Simulation summary

PET-OMat-S (machine-learned potential) predicts that SnTlCsCl₆ [F4̄3m] has a volume of 32 Å^3/atom.